First-principles data

1. hydroxylated (1̄11) surface of monoclinic HfO₂ with terminal and bridging OH coverages of 2.3 and 2.3 nm⁻², respectively, reaction O-H* + MoO2Cl2 → O-MoO2Cl* + HCl at a full inhibitor layer of butanethiol (bound by BuSH + OH* → C4H9S* + H2O; 3.8 per nm²), 1.31 nm² supercell, gas pressure 10 Pa: transition-state theory on ωB97M-V//r2SCAN+rVV10 (remark: not checked against measurements; from a constrained structure, not a true saddle; the inhibitors move aside, over an unknown barrier; the products lie above the transition state; with estimated vibrations) log10 of the surface reaction rate constant relative to the adsorbed state, k in s⁻¹, T = 400 °C 1.6